compound & system & method & remark & result \\
\hline
gas-phase reaction MoF6 + SiH3NHSiH3 → Mo(N(SiH3)2)F5 + HF & second reactant: a molecular model of an imide bridge; surface modeled: silicon nitride & transition-state theory with Eckart tunneling on CCSD(T)//ωB97X-D3(BJ) & not checked against measurements; its basis overbinds saddles with such heavy atoms, so the barrier is probably too low & log10 of the high-pressure-limit rate constant (cm³ molecule⁻¹ s⁻¹) at 100 °C -26.8; log10 of the high-pressure-limit rate constant (cm³ molecule⁻¹ s⁻¹) at 200 °C -24.4; log10 of the high-pressure-limit rate constant (cm³ molecule⁻¹ s⁻¹) at 300 °C -22.8; log10 of the high-pressure-limit rate constant (cm³ molecule⁻¹ s⁻¹) at 400 °C -21.7 \\
gas-phase formation of SiH₂INHNH₂ and HI from SiH₂I₂ and N₂H₄ by protonolysis & - & transition-state theory with Eckart tunneling on PW6B95-D3(BJ)//ωB97X-D3(BJ) & the same calculation in ωB97M-V missed its lab check on rates & log10 of the high-pressure-limit rate constant (cm³ molecule⁻¹ s⁻¹) at 100 °C -16.8; log10 of the high-pressure-limit rate constant (cm³ molecule⁻¹ s⁻¹) at 200 °C -16.3; log10 of the high-pressure-limit rate constant (cm³ molecule⁻¹ s⁻¹) at 300 °C -16.0; log10 of the high-pressure-limit rate constant (cm³ molecule⁻¹ s⁻¹) at 400 °C -15.7 \\
gas-phase formation of MoO₂(NH₂NH)I and HI from MoO₂I₂ and N₂H₄ by protonolysis & - & transition-state theory with Eckart tunneling on CCSD(T)//ωB97X-D3(BJ) & the same calculation in ωB97M-V missed its lab check on rates; its basis overbinds saddles with such heavy atoms, so the barrier is probably too low & log10 of the high-pressure-limit rate constant (cm³ molecule⁻¹ s⁻¹) at 100 °C -16.2; log10 of the high-pressure-limit rate constant (cm³ molecule⁻¹ s⁻¹) at 200 °C -16.0; log10 of the high-pressure-limit rate constant (cm³ molecule⁻¹ s⁻¹) at 300 °C -15.9; log10 of the high-pressure-limit rate constant (cm³ molecule⁻¹ s⁻¹) at 400 °C -15.7 \\
gas-phase reaction MoCl5 + Si(NH2)4 → Mo(NH2)Cl4 + SiCl(NH2)3 & second reactant: a molecular model of an amino group; surface modeled: silicon nitride & transition-state theory with Eckart tunneling on r2SCAN-D4//ωB97X-D3(BJ) & not checked against measurements; a lower saddle may exist; overstated, as the saddle lies below the reactants & log10 of the high-pressure-limit rate constant (cm³ molecule⁻¹ s⁻¹) at 100 °C -16.9; log10 of the high-pressure-limit rate constant (cm³ molecule⁻¹ s⁻¹) at 200 °C -16.7; log10 of the high-pressure-limit rate constant (cm³ molecule⁻¹ s⁻¹) at 300 °C -16.6; log10 of the high-pressure-limit rate constant (cm³ molecule⁻¹ s⁻¹) at 400 °C -16.5 \\
gas-phase abstraction Ni(EtCp)2 + H → Ni(cyclo[C(CHCH3)CHCHCHCH])(EtCp) + H2 & - & transition-state theory with Eckart tunneling on r2SCAN-D4//ωB97X-D3(BJ) & not checked against measurements & log10 of the high-pressure-limit rate constant (cm³ molecule⁻¹ s⁻¹) at 100 °C -11.6; log10 of the high-pressure-limit rate constant (cm³ molecule⁻¹ s⁻¹) at 200 °C -11.6; log10 of the high-pressure-limit rate constant (cm³ molecule⁻¹ s⁻¹) at 300 °C -11.5; log10 of the high-pressure-limit rate constant (cm³ molecule⁻¹ s⁻¹) at 400 °C -11.4 \\
silylation channel of the gas-phase MoOCl₄ + SiH₂Cl₂ reaction leading to MoO(SiHCl₂)Cl₃ + HCl & - & transition-state theory with Eckart tunneling on ωB97M-V//ωB97X-D3(BJ) (ωB97X-V for some structures) & not checked against measurements & log10 of the high-pressure-limit rate constant (cm³ molecule⁻¹ s⁻¹) at 100 °C -33.0; log10 of the high-pressure-limit rate constant (cm³ molecule⁻¹ s⁻¹) at 200 °C -29.1; log10 of the high-pressure-limit rate constant (cm³ molecule⁻¹ s⁻¹) at 300 °C -26.5; log10 of the high-pressure-limit rate constant (cm³ molecule⁻¹ s⁻¹) at 400 °C -24.6 \\
the gas-phase protolysis MoOF4 + CH3OH → MoO(CH3O)F3 + HF & - & transition-state theory with Eckart tunneling on ωB97M-V//ωB97X-D3(BJ) & this method missed its lab check on rates & log10 of the high-pressure-limit rate constant (cm³ molecule⁻¹ s⁻¹) at 100 °C -15.3; log10 of the high-pressure-limit rate constant (cm³ molecule⁻¹ s⁻¹) at 200 °C -15.0; log10 of the high-pressure-limit rate constant (cm³ molecule⁻¹ s⁻¹) at 300 °C -14.8; log10 of the high-pressure-limit rate constant (cm³ molecule⁻¹ s⁻¹) at 400 °C -14.6 \\
gas-phase abstraction Rh(Me-amd)(CO)2 + OH → Rh(CH3NC(CH2)NCH3)(CO)2 + H2O & Me-amd: N,N'-dimethylacetamidinate & transition-state theory with Eckart tunneling on ωB97M-V//ωB97X-D3(BJ) & not checked against measurements; overstated, as the saddle lies below the reactants & log10 of the high-pressure-limit rate constant (cm³ molecule⁻¹ s⁻¹) at 100 °C -11.1; log10 of the high-pressure-limit rate constant (cm³ molecule⁻¹ s⁻¹) at 200 °C -11.8; log10 of the high-pressure-limit rate constant (cm³ molecule⁻¹ s⁻¹) at 300 °C -12.3; log10 of the high-pressure-limit rate constant (cm³ molecule⁻¹ s⁻¹) at 400 °C -12.5 \\
gas-phase oxidative addition Rh(acac)(cod) + NH3 → RhH(acac)(NH2)(cod) & acac: acetylacetonate, cod: 1,5-cyclooctadiene & transition-state theory with Eckart tunneling on r2SCAN-D4//ωB97X-D3(BJ) & the same calculation in ωB97M-V missed its lab check on rates; may be far slower at low pressure & log10 of the high-pressure-limit rate constant (cm³ molecule⁻¹ s⁻¹) at 100 °C -33.1; log10 of the high-pressure-limit rate constant (cm³ molecule⁻¹ s⁻¹) at 200 °C -28.9; log10 of the high-pressure-limit rate constant (cm³ molecule⁻¹ s⁻¹) at 300 °C -26.1; log10 of the high-pressure-limit rate constant (cm³ molecule⁻¹ s⁻¹) at 400 °C -24.1 \\
the gas-phase protolysis WF6 + HI → WF5I + HF & - & transition-state theory with Eckart tunneling on r2SCAN-D4//ωB97X-D3(BJ) & the same calculation in ωB97M-V missed its lab check on rates; part of the path wasn't followed, so the barrier may be higher & log10 of the high-pressure-limit rate constant (cm³ molecule⁻¹ s⁻¹) at 100 °C -28.2; log10 of the high-pressure-limit rate constant (cm³ molecule⁻¹ s⁻¹) at 200 °C -24.9; log10 of the high-pressure-limit rate constant (cm³ molecule⁻¹ s⁻¹) at 300 °C -22.7; log10 of the high-pressure-limit rate constant (cm³ molecule⁻¹ s⁻¹) at 400 °C -21.2 \\
SiHCl₂ + HCl abstraction channel of the gas-phase H + SiHCl₃ reaction & - & transition-state theory with Eckart tunneling on ωB97M-V//ωB97X-D3(BJ) & - & log10 of the high-pressure-limit rate constant (cm³ molecule⁻¹ s⁻¹) at 100 °C -21.8; log10 of the high-pressure-limit rate constant (cm³ molecule⁻¹ s⁻¹) at 200 °C -19.4; log10 of the high-pressure-limit rate constant (cm³ molecule⁻¹ s⁻¹) at 300 °C -17.8; log10 of the high-pressure-limit rate constant (cm³ molecule⁻¹ s⁻¹) at 400 °C -16.7 \\
gas-phase reaction SiCl(CH3)3 + cyclo[OSiH2OSiH2OSiH2OSiH2] → Si(CH3)3(OSiH2OSiH2OSiH2OSiH2Cl) & second reactant: a molecular model of a siloxane ring of four Si; surface modeled: silica & transition-state theory with Eckart tunneling on ωB97M-V//ωB97X-D3(BJ) & not checked against measurements & log10 of the high-pressure-limit rate constant (cm³ molecule⁻¹ s⁻¹) at 100 °C -35.1; log10 of the high-pressure-limit rate constant (cm³ molecule⁻¹ s⁻¹) at 200 °C -31.1; log10 of the high-pressure-limit rate constant (cm³ molecule⁻¹ s⁻¹) at 300 °C -28.4; log10 of the high-pressure-limit rate constant (cm³ molecule⁻¹ s⁻¹) at 400 °C -26.5 \\
the gas-phase oxidative addition Mo(CO)5 + HCl → MoHCl(CO)5 & - & transition-state theory with Eckart tunneling on ωB97M-V//ωB97X-D3(BJ) & this method missed its lab check on rates; part of the path wasn't followed, so the barrier may be higher; overstated, as the saddle lies below the reactants; may be far slower at low pressure & log10 of the high-pressure-limit rate constant (cm³ molecule⁻¹ s⁻¹) at 100 °C -11.7; log10 of the high-pressure-limit rate constant (cm³ molecule⁻¹ s⁻¹) at 200 °C -11.9; log10 of the high-pressure-limit rate constant (cm³ molecule⁻¹ s⁻¹) at 300 °C -12.0; log10 of the high-pressure-limit rate constant (cm³ molecule⁻¹ s⁻¹) at 400 °C -12.0 \\
gas-phase reaction MoH2Cp2 + SiH3NHSiH3 → MoH(N(SiH3)2)Cp2 + H2 & second reactant: a molecular model of an imide bridge; surface modeled: silicon nitride & transition-state theory with Eckart tunneling on PW6B95-D3(BJ)//ωB97X-D3(BJ) & not checked against measurements & log10 of the high-pressure-limit rate constant (cm³ molecule⁻¹ s⁻¹) at 100 °C -45.0; log10 of the high-pressure-limit rate constant (cm³ molecule⁻¹ s⁻¹) at 200 °C -38.7; log10 of the high-pressure-limit rate constant (cm³ molecule⁻¹ s⁻¹) at 300 °C -34.5; log10 of the high-pressure-limit rate constant (cm³ molecule⁻¹ s⁻¹) at 400 °C -31.5 \\
the gas-phase abstraction WF6 + H → WF5 + HF & - & transition-state theory with Eckart tunneling on r2SCAN-D4//ωB97X-D3(BJ) & not checked against measurements; strong spin-orbit coupling is left out & log10 of the high-pressure-limit rate constant (cm³ molecule⁻¹ s⁻¹) at 100 °C -14.0; log10 of the high-pressure-limit rate constant (cm³ molecule⁻¹ s⁻¹) at 200 °C -13.3; log10 of the high-pressure-limit rate constant (cm³ molecule⁻¹ s⁻¹) at 300 °C -12.7; log10 of the high-pressure-limit rate constant (cm³ molecule⁻¹ s⁻¹) at 400 °C -12.2 \\
gas-phase abstraction reaction of SiH(CH₃)₃ with OH to give Si(CH₃)₃ and H₂O & - & transition-state theory with Eckart tunneling on r2SCAN-D4//ωB97X-D3(BJ) & overstated, as the saddle lies below the reactants & log10 of the high-pressure-limit rate constant (cm³ molecule⁻¹ s⁻¹) at 100 °C -10.2; log10 of the high-pressure-limit rate constant (cm³ molecule⁻¹ s⁻¹) at 200 °C -10.4; log10 of the high-pressure-limit rate constant (cm³ molecule⁻¹ s⁻¹) at 300 °C -10.5; log10 of the high-pressure-limit rate constant (cm³ molecule⁻¹ s⁻¹) at 400 °C -10.6 \\
gas-phase ligand exchange Pt(MeCp)(CH3)3 + SiH2I2 → Pt(MeCp)(CH3)2I + SiH2ICH3 & - & transition-state theory with Eckart tunneling on r2SCAN-D4//ωB97X-D3(BJ) & not checked against measurements; part of the path wasn't followed, so the barrier may be higher & log10 of the high-pressure-limit rate constant (cm³ molecule⁻¹ s⁻¹) at 100 °C -35.1; log10 of the high-pressure-limit rate constant (cm³ molecule⁻¹ s⁻¹) at 200 °C -31.3; log10 of the high-pressure-limit rate constant (cm³ molecule⁻¹ s⁻¹) at 300 °C -28.7; log10 of the high-pressure-limit rate constant (cm³ molecule⁻¹ s⁻¹) at 400 °C -26.9 \\
metathesis reaction Zn(CH₃)₂(g) + SiH₃N(CH₃)₂(g) → Zn(N(CH₃)₂)(CH₃)(g) + SiH₃CH₃(g) & - & transition-state theory with Eckart tunneling on CCSD(T)//ωB97X-D3(BJ) & not checked against measurements; its basis overbinds saddles with such heavy atoms, so the barrier is probably too low & log10 of the high-pressure-limit rate constant (cm³ molecule⁻¹ s⁻¹) at 100 °C -25.3; log10 of the high-pressure-limit rate constant (cm³ molecule⁻¹ s⁻¹) at 200 °C -23.2; log10 of the high-pressure-limit rate constant (cm³ molecule⁻¹ s⁻¹) at 300 °C -21.7; log10 of the high-pressure-limit rate constant (cm³ molecule⁻¹ s⁻¹) at 400 °C -20.7 \\
addition OsO₄(g) + H₂(g) → OsH(O)₃(OH)(g) & - & transition-state theory with Eckart tunneling on PBE0-D3(BJ)//ωB97X-D3(BJ) & not checked against measurements; may be far slower at low pressure & log10 of the high-pressure-limit rate constant (cm³ molecule⁻¹ s⁻¹) at 100 °C -39.2; log10 of the high-pressure-limit rate constant (cm³ molecule⁻¹ s⁻¹) at 200 °C -34.2; log10 of the high-pressure-limit rate constant (cm³ molecule⁻¹ s⁻¹) at 300 °C -30.4; log10 of the high-pressure-limit rate constant (cm³ molecule⁻¹ s⁻¹) at 400 °C -27.6 \\
gas-phase reaction Si(CH3)3(OCH3) + SiH(OSiH3)3 → Si(CH3)3(Si(OSiH3)3) + CH3OH & second reactant: a molecular model of a hydride; surface modeled: silica & transition-state theory with Eckart tunneling on ωB97M-V//ωB97X-D3(BJ) & not checked against measurements & log10 of the high-pressure-limit rate constant (cm³ molecule⁻¹ s⁻¹) at 100 °C -53.8; log10 of the high-pressure-limit rate constant (cm³ molecule⁻¹ s⁻¹) at 200 °C -45.7; log10 of the high-pressure-limit rate constant (cm³ molecule⁻¹ s⁻¹) at 300 °C -40.4; log10 of the high-pressure-limit rate constant (cm³ molecule⁻¹ s⁻¹) at 400 °C -36.7 \\
the gas-phase abstraction GaF3 + H → GaF2 + HF & - & transition-state theory with Eckart tunneling on r2SCAN-D4//ωB97X-D3(BJ) & - & log10 of the high-pressure-limit rate constant (cm³ molecule⁻¹ s⁻¹) at 100 °C -10.7; log10 of the high-pressure-limit rate constant (cm³ molecule⁻¹ s⁻¹) at 200 °C -10.6; log10 of the high-pressure-limit rate constant (cm³ molecule⁻¹ s⁻¹) at 300 °C -10.5; log10 of the high-pressure-limit rate constant (cm³ molecule⁻¹ s⁻¹) at 400 °C -10.4 \\
gas-phase formation of IrClF₅ and HF from IrF₆ and HCl by protonolysis & - & transition-state theory with Eckart tunneling on r2SCAN-D4//ωB97X-D3(BJ) & the same calculation in ωB97M-V missed its lab check on rates; one step's saddle wasn't found in DFT; strong spin-orbit coupling is left out & log10 of the high-pressure-limit rate constant (cm³ molecule⁻¹ s⁻¹) at 100 °C -34.5; log10 of the high-pressure-limit rate constant (cm³ molecule⁻¹ s⁻¹) at 200 °C -29.6; log10 of the high-pressure-limit rate constant (cm³ molecule⁻¹ s⁻¹) at 300 °C -26.3; log10 of the high-pressure-limit rate constant (cm³ molecule⁻¹ s⁻¹) at 400 °C -24.0 \\
gas-phase reaction HfI4 + SiH(OSiH3)3 → Hf(Si(OSiH3)3)I3 + HI & second reactant: a molecular model of a hydride; surface modeled: silica & transition-state theory with Eckart tunneling on PW6B95-D3(BJ)//ωB97X-D3(BJ) & not checked against measurements; another of the model's groups binds in the highest saddle, which may lie too low & log10 of the high-pressure-limit rate constant (cm³ molecule⁻¹ s⁻¹) at 100 °C -38.6; log10 of the high-pressure-limit rate constant (cm³ molecule⁻¹ s⁻¹) at 200 °C -33.7; log10 of the high-pressure-limit rate constant (cm³ molecule⁻¹ s⁻¹) at 300 °C -30.4; log10 of the high-pressure-limit rate constant (cm³ molecule⁻¹ s⁻¹) at 400 °C -28.1 \\
gas-phase ligand-exchange reaction Si(OCH₃)₄ + SiH₂Cl₂ → SiCl(OCH₃)₃ + SiH₂ClOCH₃ & - & transition-state theory with Eckart tunneling on ωB97M-V//ωB97X-D3(BJ) & not checked against measurements; part of the path wasn't followed, so the barrier may be higher & log10 of the high-pressure-limit rate constant (cm³ molecule⁻¹ s⁻¹) at 100 °C -28.2; log10 of the high-pressure-limit rate constant (cm³ molecule⁻¹ s⁻¹) at 200 °C -25.6; log10 of the high-pressure-limit rate constant (cm³ molecule⁻¹ s⁻¹) at 300 °C -23.8; log10 of the high-pressure-limit rate constant (cm³ molecule⁻¹ s⁻¹) at 400 °C -22.5 \\
silylation channel of the gas-phase SiF₄ + SiH₄ reaction leading to SiH₃SiF₃ + HF & - & transition-state theory with Eckart tunneling on CCSD(T)//ωB97X-D3(BJ) & not checked against measurements & log10 of the high-pressure-limit rate constant (cm³ molecule⁻¹ s⁻¹) at 100 °C -55.8; log10 of the high-pressure-limit rate constant (cm³ molecule⁻¹ s⁻¹) at 200 °C -46.6; log10 of the high-pressure-limit rate constant (cm³ molecule⁻¹ s⁻¹) at 300 °C -40.6; log10 of the high-pressure-limit rate constant (cm³ molecule⁻¹ s⁻¹) at 400 °C -36.3 \\
the gas-phase reaction Hf(MeCp)2(CH3)2 + SiH3NHSiH3 → Hf(N(SiH3)2)(MeCp)(CH3)2 + MeCpH & second reactant: a molecular model of an imide bridge; surface modeled: silicon nitride; MeCpH: 1-methylcyclopentadiene & transition-state theory with Eckart tunneling on r2SCAN-D4//ωB97X-D3(BJ) & not checked against measurements & log10 of the high-pressure-limit rate constant (cm³ molecule⁻¹ s⁻¹) at 100 °C -32.2; log10 of the high-pressure-limit rate constant (cm³ molecule⁻¹ s⁻¹) at 200 °C -29.0; log10 of the high-pressure-limit rate constant (cm³ molecule⁻¹ s⁻¹) at 300 °C -26.8; log10 of the high-pressure-limit rate constant (cm³ molecule⁻¹ s⁻¹) at 400 °C -25.1 \\
silylation channel of the gas-phase MoF₆ + Si₂H₆ reaction leading to Mo(SiH₃)F₅ + SiH₃F & - & transition-state theory with Eckart tunneling on PW6B95-D3(BJ)//ωB97X-D3(BJ) & not checked against measurements & log10 of the high-pressure-limit rate constant (cm³ molecule⁻¹ s⁻¹) at 100 °C -35.2; log10 of the high-pressure-limit rate constant (cm³ molecule⁻¹ s⁻¹) at 200 °C -30.8; log10 of the high-pressure-limit rate constant (cm³ molecule⁻¹ s⁻¹) at 300 °C -27.9; log10 of the high-pressure-limit rate constant (cm³ molecule⁻¹ s⁻¹) at 400 °C -25.9 \\
gas-phase abstraction reaction of TiCl₄ with CH₃ to give TiCl₃ and CH₃Cl & - & transition-state theory with Eckart tunneling on PW6B95-D3(BJ)//ωB97X-D3(BJ) & not checked against measurements & log10 of the high-pressure-limit rate constant (cm³ molecule⁻¹ s⁻¹) at 100 °C -15.5; log10 of the high-pressure-limit rate constant (cm³ molecule⁻¹ s⁻¹) at 200 °C -14.6; log10 of the high-pressure-limit rate constant (cm³ molecule⁻¹ s⁻¹) at 300 °C -14.0; log10 of the high-pressure-limit rate constant (cm³ molecule⁻¹ s⁻¹) at 400 °C -13.6 \\
gas-phase ligand exchange SiH2Cl2 + Al(N(CH3)2)3 → SiHCl2N(CH3)2 + AlH(N(CH3)2)2 & - & transition-state theory with Eckart tunneling on PBE0-D3(BJ)//ωB97X-D3(BJ) & not checked against measurements; a lower saddle may exist; overstated, as the saddle lies below the reactants & log10 of the high-pressure-limit rate constant (cm³ molecule⁻¹ s⁻¹) at 100 °C -14.2; log10 of the high-pressure-limit rate constant (cm³ molecule⁻¹ s⁻¹) at 200 °C -14.6; log10 of the high-pressure-limit rate constant (cm³ molecule⁻¹ s⁻¹) at 300 °C -14.8; log10 of the high-pressure-limit rate constant (cm³ molecule⁻¹ s⁻¹) at 400 °C -15.0 \\
silylation channel of the gas-phase HfI₄ + SiH₄ reaction leading to Hf(SiH₃)I₃ + HI & - & transition-state theory with Eckart tunneling on PW6B95-D3(BJ)//ωB97X-D3(BJ) & not checked against measurements & log10 of the high-pressure-limit rate constant (cm³ molecule⁻¹ s⁻¹) at 100 °C -38.8; log10 of the high-pressure-limit rate constant (cm³ molecule⁻¹ s⁻¹) at 200 °C -33.1; log10 of the high-pressure-limit rate constant (cm³ molecule⁻¹ s⁻¹) at 300 °C -29.3; log10 of the high-pressure-limit rate constant (cm³ molecule⁻¹ s⁻¹) at 400 °C -26.7 \\
gas-phase abstraction reaction of RhCl₃ with CH₃ to give RhCl₂ and CH₃Cl & - & transition-state theory with Eckart tunneling on PW6B95-D3(BJ)//ωB97X-D3(BJ) & not checked against measurements; in ωB97M-V at 300 °C it's limited by collisions, so only an upper bound; a ground state's spin is unsure; needs a change of spin, so may be far slower; overstated, as the saddle lies below the reactants & log10 reaction rate constant at 100 °C in the infinite-pressure limit (spin-doublet route, k in cm³ molecule⁻¹ s⁻¹) -9.2; log10 reaction rate constant at 200 °C in the infinite-pressure limit (spin-doublet route, k in cm³ molecule⁻¹ s⁻¹) -9.2; log10 reaction rate constant at 300 °C in the infinite-pressure limit (spin-doublet route, k in cm³ molecule⁻¹ s⁻¹) -9.1; log10 reaction rate constant at 400 °C in the infinite-pressure limit (spin-doublet route, k in cm³ molecule⁻¹ s⁻¹) -9.1 \\
the gas-phase protolysis BCl3 + NH3 → BCl2NH2 + HCl & - & transition-state theory with Eckart tunneling on PBE0-D3(BJ)//ωB97X-D3(BJ) & the same calculation in ωB97M-V missed its lab check on rates & log10 of the high-pressure-limit rate constant (cm³ molecule⁻¹ s⁻¹) at 100 °C -14.2; log10 of the high-pressure-limit rate constant (cm³ molecule⁻¹ s⁻¹) at 200 °C -13.9; log10 of the high-pressure-limit rate constant (cm³ molecule⁻¹ s⁻¹) at 300 °C -13.8; log10 of the high-pressure-limit rate constant (cm³ molecule⁻¹ s⁻¹) at 400 °C -13.6 \\